FeSi-type RuSi, under biaxial strain of -2% in the (111) plane by PET-MAD-S 1.6 (machine-learned potential) -> total energy per atom referenced to zero strain 10.91 meV atom⁻¹, average in-plane stress (tensile positive) -6.806 GPa
CdN6 (space group #5), uniaxial strain ε = -1.2% along [100] by r²SCAN+SOC -> total energy per atom referenced to zero strain 0.207 meV atom⁻¹, σ_uniaxial (tensile > 0) -0.364 GPa
hexagonal-diamond Ge, uniaxial strain ε = +2% along [1-100] by optB88-vdW -> total energy per atom referenced to zero strain 3.083 meV atom⁻¹, σ_uniaxial (tensile > 0) 2.096 GPa
MgMoN2 (space group P63/mmc), +1% uniaxial strain along [0001] by PET-OMat-S (machine-learned potential) -> total energy per atom referenced to zero strain 1.367 meV atom⁻¹, σ_uniaxial (tensile > 0) 4.369 GPa
Sc2InGaO6 (space group P-3m1), -3% uniaxial strain along [0001] by MACE-MPA-0 (machine-learned potential) -> total energy per atom referenced to zero strain 7.374 meV atom⁻¹, σ_uniaxial (tensile > 0) -6.252 GPa
In5AlP4Sb2 (space group #156), uniaxial strain ε = -0.75% along [1-100] by PBEsol -> total energy per atom referenced to zero strain 0.356 meV atom⁻¹, σ_uniaxial (tensile > 0) -0.536 GPa
IrAsTe (space group #31), under biaxial strain of -2% in the (100) plane by optB86b-vdW -> total energy per atom referenced to zero strain 13.53 meV atom⁻¹, average in-plane stress (tensile positive) -5.461 GPa
cubic InN, uniaxial strain ε = -1.2% along [111] by r2SCAN -> total energy per atom referenced to zero strain 1.563 meV atom⁻¹, σ_uniaxial (tensile > 0) -2.494 GPa
In2Ga2PAs3 (space group P3m1), +3.6% uniaxial strain along [0001] by PBEsol -> total energy per atom referenced to zero strain 11.71 meV atom⁻¹, σ_uniaxial (tensile > 0) 4.192 GPa
2H-WS2 (space group #194), shear strain of +1.12% between the [11-20] and [0001] directions by r²SCAN+D3(BJ) -> total energy per atom referenced to zero strain 0.119 meV atom⁻¹, tangential stress 0.189 GPa
Mg2GeO4 (space group Fd-3m), -2% biaxial strain in the (001) plane by rigid-ion Morse (force field) -> total energy per atom referenced to zero strain 7.186 meV atom⁻¹, average in-plane stress (tensile positive) -5.756 GPa
Ca2AuGa3 (space group #8), uniaxial strain ε = -2.4% along [001] by MACE-MPA-0 (machine-learned potential) -> total energy per atom referenced to zero strain 2.496 meV atom⁻¹, σ_uniaxial (tensile > 0) -1.544 GPa
marcasite-type RuN2, uniaxial strain ε = +4.5% along [001] by SCAN -> total energy per atom referenced to zero strain 19.80 meV atom⁻¹, σ_uniaxial (tensile > 0) 15.18 GPa
orthorhombic WP, uniaxial strain ε = +2% along [100] by MACE-MPA-0 (machine-learned potential) -> total energy per atom referenced to zero strain 4.860 meV atom⁻¹, σ_uniaxial (tensile > 0) 5.392 GPa
greenockite (CdS), uniaxial strain ε = +2% along [11-20] by Stillinger-Weber (force field) -> total energy per atom referenced to zero strain 3.154 meV atom⁻¹, σ_uniaxial (tensile > 0) 2.019 GPa
B2NP (space group #26), under biaxial strain of +1.2% in the (001) plane by rSCAN -> total energy per atom referenced to zero strain 4.635 meV atom⁻¹, average in-plane stress (tensile positive) 7.334 GPa
Ag2TlBiCl6 (space group #146), under biaxial strain of +3% in the (0001) plane by PBEsol -> total energy per atom referenced to zero strain 4.195 meV atom⁻¹, average in-plane stress (tensile positive) 0.849 GPa
Mg5ZnO6 (space group #155), ε_biax = +1% in the (0001) plane, all other strains zero by PET-OMat-S (machine-learned potential) -> total energy per atom referenced to zero strain 2.014 meV atom⁻¹, average in-plane stress (tensile positive) 2.734 GPa
Li2Ba2ZrS5 (space group #12), under biaxial strain of +1% in the (001) plane by r²SCAN+D3(BJ) -> total energy per atom referenced to zero strain 1.512 meV atom⁻¹, average in-plane stress (tensile positive) 1.040 GPa
alpha′-Ag3In (space group #221), shear strain of +3.38% between the [001] and [110] directions by PBEsol (remark: doubtful) -> total energy per atom referenced to zero strain 1.022 meV atom⁻¹
monoclinic Cu2SiS3 (space group #9), uniaxial strain ε = +2.4% along [001] by PET-MAD-S 1.6 (machine-learned potential) -> total energy per atom referenced to zero strain 3.084 meV atom⁻¹, σ_uniaxial (tensile > 0) 2.374 GPa
InAl2N3 (space group #156), +2% strain along the [0001] axis, no transverse cell relaxation by WC -> total energy per atom referenced to zero strain 5.367 meV atom⁻¹, σ_uniaxial (tensile > 0) 7.310 GPa
PdCu4 (space group #87), uniaxial strain ε = +1.5% along [001] by MEAM (force field) -> total energy per atom referenced to zero strain 0.651 meV atom⁻¹, σ_uniaxial (tensile > 0) 1.190 GPa
rutile SnO2, under biaxial strain of +3% in the (100) plane by PET-OMAD-S+D3(BJ) (machine-learned potential) -> total energy per atom referenced to zero strain 16.18 meV atom⁻¹, average in-plane stress (tensile positive) 7.215 GPa
ordered Sn0.3Si0.7 (space group #119), uniaxial strain ε = +3% along [110] by HSE06 -> total energy per atom referenced to zero strain 6.526 meV atom⁻¹, σ_uniaxial (tensile > 0) 3.000 GPa
Hf2SnS2Se4 (space group #156), under biaxial strain of +3% in the (0001) plane by rVV10 -> total energy per atom referenced to zero strain 17.56 meV atom⁻¹, average in-plane stress (tensile positive) 3.558 GPa
Heusler NbCo2Al, shear strain of +3% between the [001] and [110] directions by PET-OMat-S (machine-learned potential) -> total energy per atom referenced to zero strain 4.013 meV atom⁻¹, tangential stress 3.220 GPa
Ga3N2As (space group P3m1), +2% biaxial strain in the (10-10) plane by PBEsol (remark: doubtful) -> total energy per atom referenced to zero strain 6.949 meV atom⁻¹
Cd2Zn3S2Se3 (space group Imm2), -2.25% uniaxial strain along [010], other dimensions held by Stillinger-Weber (force field) -> total energy per atom referenced to zero strain 4.295 meV atom⁻¹, σ_uniaxial (tensile > 0) -2.604 GPa
In3AsS3 (space group #8), uniaxial strain ε = +1.5% along [001] by MACE-MPA-0+D3(BJ) (machine-learned potential) -> total energy per atom referenced to zero strain 0.852 meV atom⁻¹, σ_uniaxial (tensile > 0) 0.658 GPa
Sn3S4Se2 (space group #12), uniaxial strain ε = -4.5% along [010] by rVV10 -> total energy per atom referenced to zero strain 16.47 meV atom⁻¹, σ_uniaxial (tensile > 0) -4.908 GPa
CdHgSTe (space group #160), under biaxial strain of -3.6% in the (10-10) plane by PBEsol -> total energy per atom referenced to zero strain 15.36 meV atom⁻¹, average in-plane stress (tensile positive) -2.374 GPa